YZr3N4 (space group Cmmm), neutral N vacancy (next to 2 Y and 4 Zr), 32-atom cell / HSE06 / electronic density of states near the Fermi level (within about 0.4 eV): 0.251 states/eV per atom